Simulation summary

Crystal; Symmetry; Case; Theory; Remark; Result
NbHfSe₂Te₂; P2/m, no. 10; isolated sheet, number of layers: 1; rev-vdW-DF2; -; density of states within about 0.2 eV of the Fermi energy 0.556 states/eV per atom
(100)-oriented Mg₃RuC₄ surface; Immm, no. 71; 8.5 Å thick film; PW91; -; density of states within about 0.2 eV of the Fermi energy 0.370 states/eV per atom
fluorite-type nickel disilicide; -; -; GGA-PBE; -; "density of states within about 0.2 eV of the Fermi energy 0.287 states/eV per atom; average Fermi velocity 6.626 10⁵ m/s"
hexagonal GaTe; P63/mmc; -; DFT-LDA; -; density of states within about 0.2 eV of the Fermi energy 0.025 states/eV per atom
(11-20)-oriented TaNbN₂ surface; P-6m2, no. 187; 5.9 Å thick film; GGA-PBEsol; -; density of states within about 0.2 eV of the Fermi energy 0.625 states/eV per atom
(010)-oriented MoWSi₄ surface; Cmmm, no. 65; 11.7 Å thick film; DFT-LDA; -; density of states within about 0.2 eV of the Fermi energy 0.403 states/eV per atom
(110)-oriented Co₂NiSi₆ surface; Immm, no. 71; 9.2 Å thick film; GGA-PBEsol; doubtful; density of states within about 0.2 eV of the Fermi energy 0.361 states/eV per atom
B11 TiCu; -; -; GGA-PBEsol; -; "density of states within about 0.2 eV of the Fermi energy 0.626 states/eV per atom; average Fermi velocity 3.791 10⁵ m/s"
MoGeSi; Cmmm, no. 65; -; GGA-PBE; -; density of states within about 0.2 eV of the Fermi energy 0.146 states/eV per atom
(10-10)-oriented Ta₂NbC₃ surface; P-3m1, no. 164; 8.1 Å thick film; GGA-PBE; -; density of states within about 0.2 eV of the Fermi energy 0.358 states/eV per atom
(010)-oriented PtNiGeSi surface; P2₁/m, no. 11; 7.2 Å thick film; GGA-PBEsol; -; density of states within about 0.2 eV of the Fermi energy 0.554 states/eV per atom
Hf₃Ge₂; P4/mbm, no. 127; -; GGA-PBE; -; density of states within about 0.2 eV of the Fermi energy 0.695 states/eV per atom
(110)-oriented WMoGe₂Si₂ surface; C2/m, no. 12; 6.0 Å thick film; r2SCAN meta-GGA; -; density of states within about 0.2 eV of the Fermi energy 0.608 states/eV per atom
(101)-oriented CuAl2-type Zr₂Ni surface; -; 10.2 Å thick film; DFT-LDA; -; density of states within about 0.2 eV of the Fermi energy 1.216 states/eV per atom
rhodium; -; -; GGA-PBEsol; -; "density of states within about 0.2 eV of the Fermi energy 1.281 states/eV per atom; average Fermi velocity 6.162 10⁵ m/s"
(101)-oriented diplatinum silicide surface; I4/mmm, no. 139; 9.9 Å thick film; revPBE; -; density of states within about 0.2 eV of the Fermi energy 0.350 states/eV per atom
Ge₂WCrTe₆; R3, no. 146; isolated sheet, number of layers: 1; PBE+D3(BJ); doubtful; "density of states within about 0.2 eV of the Fermi energy 0.758 states/eV per atom; near-EF spin polarization -9.82 %"
(10-10)-oriented PdNi surface; R-3m, no. 166; 3.8 Å thick film; DFT-LDA; -; "density of states within about 0.2 eV of the Fermi energy 1.825 states/eV per atom; near-EF spin polarization -68.04 %"
titanium; -; (11-20) thin film, ≈9 Å thick, Ti → Ta substitution at the outermost Ti sites; GGA-PBEsol; -; density of states within about 0.2 eV of the Fermi energy 1.574 states/eV per atom
(110)-oriented titanium nitride surface; -; 10.3 Å thick film; DFT-LDA; -; density of states within about 0.2 eV of the Fermi energy 0.444 states/eV per atom
(111)-oriented nickel surface; -; 14.0 Å thick film; GGA-PBEsol; -; "density of states within about 0.2 eV of the Fermi energy 1.724 states/eV per atom; near-EF spin polarization -80.09 %; largest atomic spin magnetic moment 0.645 μB"
Sb₄As₃Br₃; C2/m, no. 12; isolated sheet, 2-layer-thick film; DFT-LDA; -; density of states within about 0.2 eV of the Fermi energy 0.142 states/eV per atom
TaNbN; P4/nmm; (100) surface, 7.8 Å film; DFT-LDA; -; density of states within about 0.2 eV of the Fermi energy 0.762 states/eV per atom
indium; -; (110) thin film, ≈10 Å thick, In → Au substitution at the outermost In sites; GGA-PBEsol; -; density of states within about 0.2 eV of the Fermi energy 0.332 states/eV per atom